Task: estimate the r2SCAN meta-GGA result for tetragonal CaWO₄.
Answer: band gap's slope at 300 K (by vibrations at a fixed lattice) -1.03 meV/K, band gap's zero point shift (by vibrations at a fixed lattice) -691 meV and band gap's shift at 300 K (by vibrations at a fixed lattice) -853 meV

Q: What does r²SCAN+U give for monoclinic Sr₄ScMoO₈ [P2/m]?
A: The magnetic moment is 0.00 μB per atom.

Task: estimate the r²SCAN and r²SCAN+rVV10 result for tetragonal In₂Te₃ [I4₁md].
Answer: refractive indices for light polarised (across c) 2.603 and refractive indices for light polarised (along c) 2.493

Q: What does HSE06 + spin-orbit coupling give for electrons in Mg3Se2S [Cc]?
A: The Seebeck coefficient at 900 K (doping 1e+18 per cm³) is -453 μV/K, the Seebeck coefficient at 900 K (doping 1e+19 per cm³) is -261 μV/K and the Seebeck coefficient at 900 K (doping 1e+20 per cm³) is -118 μV/K.

Task: estimate the HSE06 + spin-orbit coupling result for conduction electrons in rhombohedral RbBrO₃ [R3m].
Answer: Seebeck coefficient at 900 K (doping 1e+18 per cm³) -657 μV/K, Seebeck coefficient at 900 K (doping 1e+19 per cm³) -460 μV/K, Seebeck coefficient at 900 K (doping 1e+20 per cm³) -272 μV/K and Seebeck coefficient at 900 K (doping 1e+21 per cm³) -127 μV/K

Q: What does r²SCAN+U give for monoclinic Bi₂NiInO₆ [Pc]?
A: The mean on site force constant (Bi) is 202 N/m, the mean on site force constant (Ni) is 172 N/m, the mean on site force constant (In) is 244 N/m and the mean on site force constant (O) is 135 N/m.

Task: estimate the r²SCAN+rVV10 result for orthorhombic NaSn₂Cl₅ [Pnnm].
Answer: highest mode slope 1.3 cm-1/GPa, highest mode Gruneisen parameter 0.08, least Gruneisen parameter of modes from 50 cm-1 -0.38 and bulk modulus 18 GPa

Task: estimate the r²SCAN+rVV10 result for tetragonal InF [P4/nmm] (remark: has imaginary modes; may be too low, without LO-TO splitting).
Answer: highest phonon frequency 289 cm-1

Q: What does r²SCAN + spin-orbit coupling give for conduction electrons in hexagonal ordered Sr₀.₅Ca₀.₅As [P6̄2m] (remark: The undoped crystal's own electrons and holes change the coefficient by 10 μV/K or more up to 10¹⁸ per cm³ at 300 K, up to 10¹⁹ at 600 K and up to 10²⁰ at 900 K, and the second set's often at heavier doping and lower temperature too. Those values hang on the gap, and on giving electrons and holes the same relaxation time. r2SCAN usually makes a gap too narrow. HSE06 gives these bands a gap of 0.57 eV)?
A: The Seebeck coefficient at 900 K (doping 1e+18 per cm³) is -187 μV/K, the Seebeck coefficient at 900 K (doping 1e+19 per cm³) is -220 μV/K, the Seebeck coefficient at 900 K (doping 1e+20 per cm³) is -263 μV/K and the Seebeck coefficient at 900 K (doping 1e+21 per cm³) is -91 μV/K.

Q: What does r²SCAN+rVV10 give for orthorhombic C₈H₄CuN₂O₄ [Pnma]?
A: The vibrational free energy (50 K) is 169 meV/atom, the vibrational free energy (100 K) is 168 meV/atom, the vibrational free energy (200 K) is 162 meV/atom, the vibrational free energy (298 K) is 151 meV/atom, the vibrational free energy (600 K) is 96 meV/atom and the vibrational free energy (1000 K) is -18 meV/atom.

Task: estimate the HSE06 + spin-orbit coupling result for p-type transport in orthorhombic Ag₂GeS₃ [Cmc2₁].
Answer: Seebeck coefficient at 300 K (doping 1e+18 per cm³) 558 μV/K, Seebeck coefficient at 300 K (doping 1e+19 per cm³) 360 μV/K, Seebeck coefficient at 300 K (doping 1e+20 per cm³) 170 μV/K and Seebeck coefficient at 300 K (doping 1e+21 per cm³) 58 μV/K

Task: estimate the r²SCAN+rVV10 result for rhombohedral GaGeSe [R3̄m] (at 600 K).
Answer: cubic forces at classical thermal displacements percent of harmonic 23, four phonon percent of heat carrying phonons scattering 13 and tunnelling percent of conductivity 1

Q: What does r²SCAN + spin-orbit coupling give for conduction electrons in tetragonal ordered CdSe₀.₅S₀.₅ [I4̄2d]?
A: The Seebeck coefficient at 600 K (doping 1e+18 per cm³) is -324 μV/K, the Seebeck coefficient at 600 K (doping 1e+19 per cm³) is -147 μV/K and the Seebeck coefficient at 600 K (doping 1e+20 per cm³) is -46 μV/K.

Task: estimate the r2SCAN meta-GGA result for Sc3SiS2 [Immm].
Answer: phonon-limited resistivity at 300 K 17.0 μΩ cm

Q: What does r2SCAN meta-GGA give for tetragonal CuGaGeS₄ [I4̄] (at 600 K)?
A: The lattice thermal conductivity is 4.8 W/(m K), the isotopically pure lattice thermal conductivity is 4.9 W/(m K), the lattice thermal conductivity in 100 nm grains is 2.8 W/(m K), the lattice thermal diffusivity is 2.4 mm²/s, the isochoric heat capacity is 1.99 MJ/(m³ K) and the heat capacity weighted anharmonic linewidth percent of frequency is 3.1.

Task: estimate the r²SCAN+rVV10 and r²SCAN result for C6H5O3PSn [Cc].
Answer: largest harvesting figure 0.42 GPa

Q: What does r²SCAN and r²SCAN+rVV10 give for rhombohedral Ag₃TaSe₃S [R3m]?
A: The largest Pockels coefficient is 0.48 pm/V, the largest n3r is 5.33 pm/V and the largest n3r over the permittivity along the field is 1.00 pm/V.

Q: What does r²SCAN+U give for trigonal LaCrTeO₆ [P3̄1c] (at 300 K)?
A: The lattice thermal conductivity is 7.8 W/(m K), the isotopically pure lattice thermal conductivity is 7.8 W/(m K), the lattice thermal conductivity in 100 nm grains is 5.7 W/(m K), the lattice thermal diffusivity is 3.4 mm²/s, the isochoric heat capacity is 2.29 MJ/(m³ K) and the heat capacity weighted anharmonic linewidth percent of frequency is 0.94.

Task: estimate the r2SCAN meta-GGA result for LaMg2VN4 [Pmn21] (remark: without LO-TO splitting).
Answer: highest zone-center phonon 836 cm⁻¹

Task: estimate the r²SCAN + spin-orbit coupling result for conduction electrons in orthorhombic CsLi₂(NH₂)₃ [Cmcm].
Answer: Seebeck coefficient at 600 K (doping 1e+18 per cm³) -490 μV/K, Seebeck coefficient at 600 K (doping 1e+19 per cm³) -294 μV/K and Seebeck coefficient at 600 K (doping 1e+20 per cm³) -122 μV/K

Q: What does HSE06 + spin-orbit coupling give for conduction electrons in triclinic Cd(H₂PO₃)₂·H₂O [P1̄]?
A: The highest power factor over relaxation time (300 K) is 9.7 ×10¹⁰ W/(m K² s), the highest power factor over relaxation time (600 K) is 18 ×10¹⁰ W/(m K² s) and the highest power factor over relaxation time (900 K) is 24 ×10¹⁰ W/(m K² s).

Task: estimate the HSE06 hybrid DFT result for p-type transport in orthorhombic ErSeI [Pmmn].
Answer: Seebeck coefficient at 900 K (doping 1e+18 per cm³) 721 μV/K, Seebeck coefficient at 900 K (doping 1e+19 per cm³) 523 μV/K, Seebeck coefficient at 900 K (doping 1e+20 per cm³) 328 μV/K and Seebeck coefficient at 900 K (doping 1e+21 per cm³) 152 μV/K

Q: What does r2SCAN meta-GGA give for monoclinic Y₅ScN₆ [C2/m] (at 600 K)?
A: The cubic forces at classical thermal displacements percent of harmonic is 15 and the four phonon percent of heat carrying phonons scattering is 25.

Task: estimate the r²SCAN+U result for trigonal BaCoOsO₆ [P312] (at 600 K).
Answer: lattice thermal conductivity (a) 3.2 W/(m K), lattice thermal conductivity (b) 3.2 W/(m K) and lattice thermal conductivity (c) 1.6 W/(m K)